PbSO3 in Pnma, (001) surface, 6.8 Å film / PBEsol / ionization energy: 6.1 eV